PBE predicts that SnSi₄C₅ (P3m1) ((112̄0)-plane biaxial strain: +0.5%) has a lattice strain Δd/d_0 of the (112̄0) planes of -0.174 %.